Simulation summary

Crystal	Symmetry	System	lab value	Functional	Result
Pb2AlO2(AsO4)	No. 31	-	-	r2SCAN meta-GGA	net magnetic moment μ 0.00 μB per atom
V3AsN	Cmcm	no spin	V3AsN (filled Re3B type, Cmcm): band gap 0 eV (a metal, no gap)	r2SCAN meta-GGA	theoretical bandgap energy 0.00 eV
MoOCl4	No. 2	-	MoOCl4 (phase not stated): formation enthalpy -652.16 kJ/mol	r²SCAN+D4	formation energy -1.30 eV atom⁻¹
Zr2IBr2Cl3	No. 38	-	-	r²SCAN+rVV10	average volume per atom 31.2 A^3/atom